First-principles data

O diffusion along the Σ19 (116)[1-10] symmetric tilt grain boundary in bcc Mo by RPBE (remark: the same calculation in r2SCAN missed its lab check) → segregation energy from its most stable site in bulk Mo (negative if bound) -2.53 eV
sulfur diffusion along the CSL heterointerface of Mo(110) and Ti-terminated TiN(111), coincidence-site match of 14:13 surface cells, θ = 0.8°, TiN strain 0.2%, -2.7% by GGA-PBEsol (remark: the same calculation in r2SCAN missed its lab check; an idealized interface) → segregation energy from its most stable site in bulk Mo (negative if bound) -1.18 eV